{"formula": "amorphous indium gallium zinc oxide with an atomic ratio of In:Ga:Zn = 10:1:1", "case": "O atom (bonded to 4 In; 3.33 Å from the defect) at an O vacancy holding one H (charge +1; as H on metal; the missing O was bonded to 3 In and 1 Ga; nearest metals Ga at 1.8 Å, In at 2.2 Å, In at 2.5 Å, In at 2.8 Å and In at 3.6 Å)", "xc": "LAK on r2SCAN geometries", "remark": "such values missed their lab check; a learned potential made the glass; the structure isn't a minimum in HSE06", "C_Q(¹⁷O) [MHz]": -0.67}
{"formula": "Si vacancy with added H near the interface of pseudomorphic Si0.75Ge0.25 on Si(001)", "case": "3.4 Å deep in Si, measured from interface 1", "xc": "r2SCAN", "remark": "one site in one model; shallow levels aren't counted", "charge state with minimum formation energy at the Si0.75Ge0.25 VBM [e]": 0.00, "most stable defect charge when the Fermi energy is at the bottom of the Si0.75Ge0.25 conduction band [e]": -1}
{"formula": "amorphous-phase VSi2", "case": "quenched from the melt, started from a ferromagnetic spin configuration", "xc": "PBEsol", "remark": "not fully relaxed; a learned potential made the glass", "DOS at the Fermi level [states/(eV atom)]": 0.60, "energy above the P6222 crystal [eV/atom]": 0.384}
{"formula": "reconstructed a-Al2O3 surface with F", "case": "one impact of a neutral 15 eV Ar atom, polar angle 0°, aim offset 0.1 Å from the middle of the largest open gap between the top atoms, incoming line 0.39 Å from Al (1.4 Å below top) and 1.55 Å from O (0.9 Å below top), 0 K substrate, at the moment the projectile feels the largest force", "xc": "r2SCAN", "remark": "not checked against measurements; one trajectory, not a mean; a learned potential made the glass", "potential energy V (zero for the slab at rest with the projectile far away) [eV]": 9.17}
{"formula": "ZnSe (space group F-43m) doped with Cl to 1.4×10²¹ cm⁻³ (6.25% substitution of Se)", "case": "periodic dopants in charge state q = 0, undoped lattice parameters from r2SCAN, w/o SOC", "xc": "r2SCAN", "remark": "the same calculation in HSE06 missed its lab check", "calculated band gap change of the undoped host at the same electron concentration in a jellium background [eV]": -0.029}
{"formula": "SiC (carborundum)", "sg": "#186", "case": "Nb substituting for Si at the 30° Si-core basal Shockley partial, 4H polytype, Burgers vector 1/3⟨1-100⟩, line along ⟨11-20⟩, glide plane (0001), core structure: glide set, with its core atoms paired along the line, one defect per 12.3 Å of line", "xc": "r2SCAN", "d_NN(Nb), bulk, q = +1 [angstrom]": 2.02, "Löwdin charge of Nb in the bulk, charge state +1 [e]": 1.23}
{"formula": "bare Si(100), with buckled dimers (p(2×2))", "case": "C atom (bonded to 3 H and Si; one of 6 alike) of intact adsorbed SiMe3(NHSiMe3), coverage 0.85 per nm²", "xc": "r2SCAN ΔSCF on r2SCAN+rVV10 geometries", "remark": "not checked against measurements; at best metastable, as a reacted form is lower", "core-level C 1s binding-energy shift (relative to C bonded to 3 H and Si in gaseous SiMe3(NHSiMe3)) [eV]": -0.17}
{"formula": "H-covered Ge(111)", "case": "reaction GeCl4(g) + H* → GeCl3* + HCl(g) (exchange with a surface group; the two bonds swap partners) at a surface Ge atom, 1.25 nm² cell", "xc": "HSE06-D3(BJ)//r2SCAN+rVV10", "remark": "not checked against measurements", "reaction energy after desorption of the gaseous product, relative to the separated reactants [eV]": -0.67}
{"formula": "inverse spinel dizinc stannate", "sg": "#91", "case": "barium dopant on a tin site", "xc": "DD-RSH-CAM", "remark": "the host's gap may be too wide", "acceptor level (0/1-) above E_v [eV]": 2.63, "acceptor level (0/1-) below E_c [eV]": 2.15, "double acceptor level (1-/2-) above E_v [eV]": 3.03, "double acceptor level (1-/2-) below E_c [eV]": 1.75}
{"formula": "protonolysis reaction RuO(OH)2F2(g) + H2O(g) → RuO(OH)3F(g) + HF(g)", "xc": "transition-state theory with Eckart tunneling on ωB97M-V//ωB97X-D3(BJ)", "remark": "this method missed its lab check on rates", "decadic logarithm of the fraction of reactive collisions in the infinite-pressure limit at 100 °C": -8.1, "decadic logarithm of the fraction of reactive collisions in the infinite-pressure limit at 200 °C": -7.4, "decadic logarithm of the fraction of reactive collisions in the infinite-pressure limit at 300 °C": -7.0, "decadic logarithm of the fraction of reactive collisions in the infinite-pressure limit at 400 °C": -6.6}
{"formula": "Ga3AlP4", "sg": "#215", "case": "platinum dopant on an aluminum site, ordered alloy", "xc": "r2SCAN", "distance between Pt and its nearest neighbor P in the +2 charge state [angstrom]": 2.32, "displacement of Pt from the lattice site in charge state +2 [angstrom]": 0.06, "distance between Pt and its nearest neighbor P in the -2 charge state [angstrom]": 2.32, "displacement of Pt from the lattice site in charge state -2 [angstrom]": 0.02, "distance between Pt and its nearest neighbor P in the -3 charge state [angstrom]": 2.31, "displacement of Pt from the lattice site in charge state -3 [angstrom]": 0.02}
{"formula": "N,F-codoped tetragonal HfO2 (P42/nmc) with anion-site fractions of 1.56% N and 1.56% F", "case": "Hf32O62NF periodic cell, no epitaxial constraint, relaxed lattice", "xc": "HSE06 on r2SCAN+rVV10 geometries", "remark": "not checked against measurements", "calculated E_gap (counting any defect levels) [eV]": 5.60}
{"formula": "GeSe2 in the amorphous state", "case": "one triplet O2 molecule, transition-state structure in one cell's limiting constriction, whose centre lies 2.06 Å from the nearest atom of the undistorted network, shortest contact 2.94 Å from guest O to host Se", "xc": "r2SCAN+rVV10", "remark": "a learned potential made the glass; the search can miss sites where the gas takes an electron or reacts", "total Bader charge of the molecule [e]": -0.10, "spin population on the molecule normalised to that of the free molecule": 0.96, "internuclear distance of the molecule's bond [angstrom]": 1.230, "maximum atomic displacement of the glass [angstrom]": 1.02, "strain energy stored in the glass [eV]": 0.41}
{"formula": "MFM capacitor at V = 0 (film: Pca21 ZrO2 (001), both electrodes: TiN (111) with Ti termination)", "case": "8 cation planes thick, rock-salt TiN strained to fit the film, abrupt single-domain model, polarization counted from cubic fluorite, with 1/2 O removed and 1/2 F added for each outermost cation at its top interface, at the top electrode", "xc": "PBEsol with a finer k-mesh on r2SCAN+rVV10 geometries", "remark": "the same calculation in r2SCAN+rVV10 missed its lab check; a band edge is near the Fermi level in r2SCAN+rVV10, so carriers may spill into the film; electrons in the film probably pin an interface's barrier; includes any change in the interface's bonding", "ΔΦ_B for electrons (P away from electrode − P toward electrode) [eV]": 0.04}
{"formula": "Si0.5Ge0.5(100)-(2×1), with one H on each dimer atom, then modified (H replaced by Cl: 4.9 per nm²)", "case": "recoil ejection of GeCl from the surface, kick along the outward normal to the group GeCl as a whole, which has 2 Ge-Si and 1 Ge-Ge bonds to the surface and whose Ge lies 2.10 Å below the highest atom, 1.22 nm² cell at 0 K, one trajectory after a recoil of 7.221 eV", "xc": "r2SCAN molecular dynamics", "perpendicular kinetic energy E_⊥ of GeCl at 185.59 fs [eV]": 0.48}
{"formula": "HfZrO4 (hafnium zirconate)", "sg": "#7", "case": "carbon dopant on an oxygen site neighboring a nitrogen dopant on an oxygen site, polar orthorhombic phase, Hf and Zr in alternate (001) planes, charge -1, at a 4-fold site of O and a 3-fold site of O, C1 symmetry, atom: the defect's C, with 1 N, 4 Zr, 2 Hf and 3 O as neighbours", "xc": "r2SCAN", "on-site IFC along the stiffest principal axis (rest of the lattice fixed) [eV/Å²]": 23.3, "second-largest eigenvalue of the single-atom Hessian (all other atoms frozen) [eV/Å²]": 14.1, "on-site IFC (softest axis, other atoms fixed) [eV/Å²]": 8.97}
{"formula": "Ti at the coincidence interface of Ru(0001) with N-terminated WC-type TaN(0001)", "case": "substituting for Ru 1.0 Å from the interface plane, one solute atom per 1.01 nm², matched at 16:13 surface cells, rotated by 13.9°, TaN strained by 2.2% and 2.2%", "xc": "r2SCAN", "remark": "not checked against measurements; an idealized interface, with no sites tried inside the TaN", "E_seg relative to a substitutional site in bulk Ru (negative if bound) [eV]": -0.85}
{"formula": "clean Si(001)-(2×1) surface, ε_xx = ε_yy = +3.0%", "case": "neutral N atom on Si's site, periodic surface cell, 2.51 nm²", "xc": "r2SCAN+rVV10", "remark": "this method missed its lab check; a bare dimer is flat rather than buckled in some state; a structure isn't fully relaxed; includes a rearrangement of the surface; on this stretched face a flat dimer may be lower", "segregation energy from the ninth to the top atomic layer, negative if favourable [eV]": -2.46, "segregation energy from layer 9 to layer 4 (between dimer rows), negative if favorable [eV]": 0.11, "segregation energy from the ninth to the fourth atomic layer (under a dimer row), negative if favourable [eV]": -1.86}
{"formula": "substitutional H on an O site in amorphous indium tin oxide (In/Sn = 9/1)", "case": "E_F = E_C, with ½O2 and ½H2 as reference states", "xc": "r2SCAN", "remark": "a learned potential made the glass; not checked against measurements; some of its traps are shallow in r2SCAN, and may ionise in a larger cell", "site-to-site standard deviation of the formation energy in charge state +1 [eV]": 0.53}
{"formula": "SiHCl3 adsorbed on fluorinated rutile SnO2(110), with 4.7 terminal F and 4.7 bridging F per nm²", "case": "coverage 0.78 per nm², intact", "xc": "rev-vdW-DF2//r2SCAN+rVV10", "remark": "not checked against measurements; depends on the slab's thickness; at best metastable, as a reacted form is lower in r2SCAN+rVV10", "binding energy to the surface (negative if bound) [eV]": -0.34}
{"formula": "single Fe adatom on β-Si3N4(10-10) with 4.5 NH2 and 4.5 NH per nm²", "case": "unreacted with the surface", "xc": "PBEsol", "remark": "the same calculation in r2SCAN+rVV10 missed its lab check; may include a change of the surface itself; rests on an intact structure that is metastable against reacting with the surface", "energy released on adsorbing a free atom from vacuum (positive if exothermic) [eV]": 1.18}
{"formula": "low-cristobalite SiO2(101) (single-silanol coverage: 4.9 nm⁻²)", "case": "band of the C-H stretch of CH2 bonded to C and N (the lower in wavenumber of 2 such; 3 modes per cell) at the reacting site after the step O-H* + Hf(NEt2)4 → O-Hf(NEt2)3* + HNEt2, supercell cross-section 1.6 nm²", "xc": "r2SCAN+rVV10", "remark": "the product may have lower forms", "mean bond distance of the stretching bonds [angstrom]": 1.104, "interatomic force constant along the bond axis, from the Cartesian Hessian [eV/Å²]": 26.6}
{"formula": "protonolysis reaction ReF6(g) + HI(g) → ReF5I(g) + HF(g)", "xc": "PBE0-D3(BJ)//ωB97X-D3(BJ)", "remark": "the same calculation in ωB97M-V missed its lab check on transition metals' reaction enthalpies; strong spin-orbit coupling is left out", "Δ_rH(298 K) [kJ mol⁻¹]": 2.3}
{"formula": "a-InGaZnO4 (6.9 OH/nm²)", "case": "band of the O-H stretch of OH bonded to Ga and Hf (one mode per cell) at the reacting site after the step O-H* + HfCl4 → O-HfCl3* + HCl, supercell cross-section 1.2 nm²", "xc": "rev-vdW-DF2", "remark": "such values missed their lab check in r2SCAN+rVV10; one small patch, and a learned potential made the glass; the product may have lower forms", "vibrational frequency in the harmonic approximation [1/cm]": 3632}